Sr4Au4As3P (space group #44), biaxial ε_∥ = -0.5%, (001) plane | r2SCAN meta-GGA (remark: without LO-TO splitting) | ω_max(Γ): 306 cm^-1
TiWCoCu (space group #47), +2% [001] uniaxial strain | HSE06 hybrid DFT (remark: without LO-TO splitting) | ω_max(Γ): 342 cm^-1